Crystal, Space group, Theory, Remark, Mixing energy relative to BaSiO3 and BaGeO3 in the R-3m structure [meV/atom]
Ba3Si2GeO9, R-3m, HSE06 hybrid DFT, doubtful: the cell and its end members may not have kept one structure, 40.98